| Compound | Space group | Case | Functional | Remark | Result |
|---|---|---|---|---|---|
| AlN(10-10) fully covered with Al–NH2 and N–H groups (one adsorbate per top-layer Al or N) | - | band of the rock of NH2 bonded to Hf (the lower in wavenumber of 2 such; 2 modes per cell) at the reacting site before the step N-H* + N-Hf(NH2)3* → (N)2Hf(NH2)2* + NH3 (earlier: HfCl4 binds at N-H and loses Cl as HCl, then NH3 replaces the grafted group's Cl with NH2, releasing HCl (three times)), simulation cell of 0.9 nm² | r²SCAN+rVV10 | less sure, as it couples to atoms that were held | harmonic freq. (intensity-weighted avg.) 503 cm⁻¹ |
| wurtzite GaN | - | pair made of a Be interstitial defect and Ga-site Al, charge +2, Cs symmetry, atom: the defect's Be, with 3 N, 1 Al and 5 Ga as neighbours | r2SCAN | further local modes may be missing | maximum eigenvalue of the atom's 3×3 on-site Hessian block (all other atoms frozen) 18.8 eV/Å²; on-site force constant along the intermediate principal axis (all other atoms fixed) 17.3 eV/Å²; lowest eigenvalue of the single-atom Hessian (all other atoms frozen) 8.34 eV/Å² |
| SiH4(ad) → SiH3(ad) + H(ad) on Ni/Si-terminated NiSi(111) precovered with CH2CHCH2 at 1.7 × 10¹⁴ cm⁻² | - | A = 1.16 nm² | RPBE//rev-vdW-DF2 | not checked against measurements; it may split as it lands | reaction energy E_rxn, non-interacting separate adsorbates -1.29 eV |
| amorphous TiSi2O6 | - | one Kr atom, at one cell's lowest site, centred 3.07 Å from the nearest atom of the undisturbed glass, closest contact Kr to O 3.17 Å, at rest | r²SCAN+rVV10 | a learned potential made the glass | net atomic charge on Kr (Bader) 0.01 e; maximum atomic displacement of the glass 0.10 Å; distortion energy of the glass matrix 0.01 eV |
| W_Ni at the Σ5(210)[001] STGB in NiAl (CsCl structure) | - | 2.73 at/nm² of solute | r²SCAN + Landauer transport | this method missed its lab check on pure metals' clean boundaries; the solute changed the boundary's structure; may not be converged | RA_doped − RA_clean 0.426 fΩ m²; RA product 1.24 fΩ m²; average electron reflection coefficient 55.8 %; G/A (Landauer) 0.4493 ×10¹⁵ S/m² |
| MoF6 on θ-TaN(0001) with a full NH layer in place of the next N layer | - | adsorbed without dissociation, 1.12/nm² | rev-vdW-DF2 | an idealized termination; a bond of the surface opens | closest bonding distance of adsorbate Mo to surface Ta 2.66 Å |
| isolated slab of 6 cation layers cleaved from bulk rutile SnO2 (P42/mnm) along the (110) plane | - | 2×1 cell, bare faces, 2 aluminum in place of tin and 1 oxygen vacancy per 43 Å² cell, dopants in the middle layers | r²SCAN on r²SCAN+rVV10 geometries | not checked against measurements | solution energy (taking up corundum and giving off rutile SnO2) 1.057 eV per Al; magnitude of the change in the vacuum-level step ΔE_vac due to doping 0.08 eV |
| zinc-blende SiGe | F-43m | B on Si's site next to interstitial F, an ordered alloy, charge -1, spin 1/2, about C3v symmetry, nucleus: Si with 4 Ge at 2.40 to 2.41 Å, 5.97 Å from the atom with the most spin, mean of 6 alike | PBEsol on HSE06 geometries | this charge is never the stable one; probably depends on the cell's size | local spin population from Voronoi analysis 0.009 electrons |
| O vacancy with added NH near the interface of amorphous SiO2 on amorphous InGaZnO4 | - | within non-crystalline InGaZnO4, 6.4 Å from interface no. 1 | r2SCAN | one site in one model; a metastable level in HSE06; the glass itself may hold the carrier; the passivant doesn't stay bonded at the defect; includes a wider rearrangement of the stack; an unsure charge correction; the same calculation in HSE06 missed its lab check | +5/+4 CTL referenced to the VBM of amorphous InGaZnO4 0.58 eV; +4/+3 CTL referenced to the VBM of amorphous InGaZnO4 0.13 eV |
| the reaction acac* + H2O2* → Hacac* + OOH* on Cu(111) | - | Hacac: acetylacetone (enol), acac: acetylacetonate | RPBE//rev-vdW-DF2 | a lower minimum lies just before the saddle | activation barrier from reactants adsorbed at infinite separation 0.03 eV |
| a-InGaZnO (In:Ga:Zn = 10:1:1) | - | O atom (bonded to 4 In; 3.60 Å from the defect) at an O vacancy (charge 0; the missing O was bonded to 4 In; nearest metals In at 1.5 Å, In at 1.9 Å, In at 2.4 Å, In at 2.6 Å and In at 3.7 Å) | LAK on r²SCAN geometries | such values missed their lab check; a learned potential made the glass; includes a lasting rearrangement of the glass | C_Q(¹⁷O) 1.99 MHz |
| MFM capacitor at V = 0 (film: Pca21 Hf0.5Zr0.5O2 (001), both electrodes: TaN (111) with Ta termination) | - | 8 cation planes thick, ordered alloy, rock-salt TaN strained to fit the film, abrupt single-domain model, polarization counted from cubic fluorite, with 1/2 O removed and 1/2 F added for each outermost cation at its top interface, at the top electrode | spin-polarized r²SCAN+rVV10 on geometries relaxed without spin | the same calculation in r2SCAN+rVV10 missed its lab check; an electrode reconstructed; includes any change in the interface's bonding | change in the interfacial barrier E_C − E_F on ferroelectric switching (P away from minus toward the electrode) -0.38 eV |
| germanium replacing one silicon atom in the outermost layer of the (210) surface of TiSi terminated by silicon and titanium | - | lattice parameters b < c < a | r²SCAN+rVV10 on rescaled rev-vdW-DF2 geometries | the same calculation in rev-vdW-DF2 missed its lab check on pure metals | ΔE_sub (Ge from Ge(s), Si to Si(s)) -0.19 eV; solute segregation energy (zero at the corresponding site 5.0 Å deep, negative where this site is more stable) -0.54 eV |
| reaction [Hg(NH2OH)(H2O)5]²⁺ + NH2OH ⇌ [Hg(NH2OH)2(H2O)2]²⁺ + 3 H2O in aqueous solution | - | ligand, in any protonation state: hydroxylamine | ωB97M-V/SMD//B3LYP-D4 with 12 explicit outer waters | this method missed its lab check; the method's mean absolute error on like measurements is 2.5 log units | log10 K_assoc at T = 25 °C 3.9; ΔG°_rxn(25 °C) -22.1 kJ/mol |
| Ru substituting for Cu at the coincidence interface of Al-terminated θ-CuAl2(001) with TiN(001) | - | 0.72 nm² of interface per solute atom, surface cell ratio 1:4, relative rotation 0°, residual TiN strain 0.3% / 0.3% | PBEsol | not checked against measurements; an idealized interface, with no sites tried inside the TiN | min E_seg vs. substitutional solute in bulk CuAl2 (E_seg < 0: segregation favored) -0.78 eV |
| interface model of orthorhombic Hf0.5Zr0.5O2(100) on a-SiO2 | - | Si atom (bonded to 4 O at 1.56 to 1.69 Å; 2.9 Å from the defect's centre; 1.0 Å into the amorphous SiO2 from the interface) at an O vacancy with added Cl (charge +1; 0.1 Å into the amorphous SiO2 from the interface) in a stack | r²SCAN ΔSCF on HSE06 geometries | atoms' shifts narrowly missed their lab check; one small model of the interface; the alloy is an ordered stand-in; the frozen core made Si's shifts 12% too large in test molecules | Si 2p chemical shift relative to the same atom in the absence of the defect 0.52 eV |
| fluorinated (-111) surface of monoclinic ZrO2 with 18.0 F atoms per nm² | - | reaction Zr* + 4 F* + 2 SiBr4(g) → Zr vacancy + ZrF2Br2(g) + 2 SiFBr3(g) at a top Zr atom (originally bonded to 6 F; already out on the surface, 6.4 Å from its lattice site), on a reconstructed surface, cell area 1.33 nm² | RPBE//r²SCAN+rVV10 | r2SCAN+rVV10 missed its lab check on which materials etch; the surface has many rebuilt forms, and lower ones may exist; the surface is metastable, as it has a lower form | overall reaction energy, normalised to the number of atoms removed 0.45 eV |
| amorphous In-Ga oxide (In:Ga = 3:1) | - | Ga atom (bonded to 4 O; 2.79 Å from the defect) at interstitial H (charge -1; as H on metal; nearest metals In at 1.8 Å, In at 1.9 Å, Ga at 2.8 Å, In at 3.1 Å and In at 3.4 Å) | r2SCAN | such values missed their lab check; a learned potential made the glass; usually not the lowest form at this charge | C_Q (e²qQ/h) of ⁷¹Ga 18.7 MHz; electric field gradient asymmetry parameter 0.26 |
| Pt atom dissolved interstitially in amorphous Cu50Zr50 | - | seeded in the largest open-volume sites and relaxed, site-averaged | RPBE on r²SCAN geometries | not checked against measurements; a learned potential made the glass; other atoms move most in some hops | solution energy at the transition state of the lowest-barrier hop (bulk Pt reference) -0.90 eV |
| β-Si3N4(0001) bearing 6.0 NH2 groups and 6.0 NH groups per nm² | - | reaction Fe(CO)5 → Fe(CO)4* + CO (neutral ligand's displacement), surface supercell of 1.50 nm² | RPBE//r²SCAN+rVV10 | not checked against measurements | E_ads of the unreacted molecule (negative = bound) 0.24 eV; reaction energy from separated reactants to separated products 1.28 eV; energy change from the separated reactants to the separated products, at the energetically preferred site found 1.19 eV; E_rxn with the gaseous product still adsorbed, relative to the separated reactants 1.63 eV; energy needed to release the adsorbed product into the gas phase -0.36 eV |
| the reaction Al(CH3)3* → Al(CH3)2* + CH3* on Al-terminated γ-TiAl(110) precovered with 17.5 F per nm² | - | 1.37 nm² cell | harmonic transition-state theory on optB88-vdW//rev-vdW-DF2 | the same calculation in rev-vdW-DF2 missed its lab check on clean surfaces' barriers; the layer has a lower arrangement that the search missed; the barrier may be too high, as the path starts above the reactants' lowest state; the surface itself rearranges; the search may have missed a lower arrangement of the layer; may include a further rebuilding of the surface; any barrier to entering the layer is left out | log₁₀ of the reaction probability per gas-surface collision at 300 °C, without blocking by the layer -2.7 |
| rutile (TiO2) | - | Ti-site Ru, charge +1, spin 3/2, about D2h symmetry, nucleus: O with 3 Ti at 1.94 to 1.99 Å, 4.57 Å from the atom with the most spin, mean of 8 alike | DD-PBE0 on HSE06 geometries | the sign means little, as η is near 1 | eQV_zz/h at the ¹⁷O nucleus 1.30 MHz |
| aqueous Si-O bond rupture in the Si(NH2)3-OSiH3 cluster model of Si oxynitride with H2PO4⁻ as the etching species | - | 3 additional explicit water molecules, 1 M etchant, associative mechanism | ωB97M-V/SMD//B3LYP-D4 | this method missed its lab check; in ωB97M-V/SMD it lies below a neighboring minimum, so is no barrier from that side | Gibbs free energy of TS3 (H transfer) relative to the separated reactants at 25 °C 4.5 kJ/mol |
| zircon-type HfSiO4 | - | pair made of Hf-site La and O-site F, defect charge 0, Cs point symmetry | r2SCAN | - | d(F–Si) at the defect 1.642 Å; net μ_spin 0 μB |